(010) PbN₃Br surface (Pnma), 4.2 Å slab | DFT (PBEsol) | surface energy per unit area 0.1 J/m2
V-Cr-Mn compound V$_{4}$CrMn (#123), (110) facet, 6.1 Å thick film | MACE-MPA-0 (machine-learned potential) | surface energy per unit area 2.7 J/m2
W$_{4}$C$_{3}$ (tungsten carbide) (#166), (11$\bar{2}$0) facet, 4.5 Å thick film | HSE06 hybrid DFT (remark: doubtful: it includes the strain energy of another functional's geometry) | surface energy per unit area 2.6 J/m2
MgCu$_{2}$GeSe$_{4}$(100) surface (#121), 5.7 Å thick film | DFT (PBEsol) | surface energy per unit area 0.4 J/m2
Pt-Pd-Al compound Pt$_{8}$PdAl$_{2}$ (#12), (001) facet, 17.8 Å thick film | EAM (force field) | surface energy per unit area 2.0 J/m2
La$_{6}$In$_{2}$N (lanthanum indium nitride) (#225), (111) facet, 11.6 Å thick film | DFT (PBEsol) | surface energy per unit area 0.8 J/m2
Mg7InSn2 (I4/mmm), (100) surface, 9.6 Å film | r²SCAN+D3(BJ) | surface energy per unit area 0.8 J/m2
Ti-V-Mn compound TiV$_{5}$Mn$_{4}$ (#123), (101) facet, 11.2 Å thick film | HSE06 hybrid DFT (remark: doubtful: it includes the strain energy of another functional's geometry) | surface energy per unit area 3.5 J/m2
Sr-Mg-In compound SrMg$_{2}$In$_{6}$ (#71), (100) facet, 8.9 Å thick film | r2SCAN meta-GGA | surface energy per unit area 0.7 J/m2
FePd2Cu (P4/mmm), (110) surface, 3.8 Å film | DFT (PBEsol) | surface energy per unit area 2.0 J/m2
Ca-Y-Pd-Al compound CaYPd$_{4}$Al$_{2}$ (#187), (11$\bar{2}$0) facet, 6.5 Å thick film | SevenNet-0 (machine-learned potential) | surface energy per unit area 1.0 J/m2
Cs2LiFeCl6 (Fm-3m), (110) surface, 14.1 Å film | r2SCAN meta-GGA (remark: not the ground state) | surface energy per unit area 0.2 J/m2
Ba-Mg-In compound Ba$_{6}$Mg$_{2}$In (#69), (110) facet, 11.2 Å thick film | HSE06 hybrid DFT (remark: doubtful: it includes the strain energy of another functional's geometry) | surface energy per unit area 0.4 J/m2
Cs$_{2}$ThCl$_{6}$ (cesium thorium chloride) (#225), (111) facet, 18.5 Å thick film | HSEsol (remark: doubtful: it includes the strain energy of another functional's geometry) | surface energy per unit area 0.0 J/m2
V-W-Mo compound V$_{7}$W$_{2}$Mo$_{2}$ (#12), (100) facet, 16.2 Å thick film | r²SCAN+SOC (remark: doubtful: it includes the strain energy of another functional's geometry) | surface energy per unit area 3.2 J/m2
V-Mo compound V$_{2}$Mo$_{5}$ (#12), (100) facet, 9.6 Å thick film | DFT (PBEsol) | surface energy per unit area 3.5 J/m2
MgZn$_{2}$O$_{3}$ (magnesium zinc oxide) (#9), (010) facet, 14.5 Å thick film | rigid-ion Morse (force field) | surface energy per unit area 1.3 J/m2
CdHgZn$_{3}$Se$_{5}$ (cadmium mercury zinc selenide) (#44), (100) facet, 4.1 Å thick film | DFT-LDA (remark: doubtful: it includes the strain energy of another functional's geometry) | surface energy per unit area 0.4 J/m2
HfGe2BiO8 (I-4m2), (100) surface, 3.4 Å film | HSEsol (remark: doubtful: it includes the strain energy of another functional's geometry) | surface energy per unit area 0.9 J/m2
Pd-Ag-Zn compound PdAg$_{4}$Zn$_{5}$ (#123), (101) facet, 9.1 Å thick film | mBEEF (remark: doubtful: it includes the strain energy of another functional's geometry) | surface energy per unit area 1.0 J/m2
LaPd$_{2}$GeSb(110) surface (#129), 8.9 Å thick film | HSE06 hybrid DFT (remark: doubtful: it includes the strain energy of another functional's geometry) | surface energy per unit area 1.1 J/m2
Ag-Cu compound AgCu$_{4}$ (#12), (001) facet, 8.2 Å thick film | r²SCAN+D3(BJ)-ATM | surface energy per unit area 2.0 J/m2
Ga-Sn compound Ga$_{8}$Sn (#139), (101) facet, 8.0 Å thick film | DFT-LDA (remark: doubtful) | surface energy per unit area 0.6 J/m2
Ta-Fe-Zn compound Ta$_{4}$FeZn (#124), (101) facet, 7.8 Å thick film | r2SCAN meta-GGA | surface energy per unit area 2.7 J/m2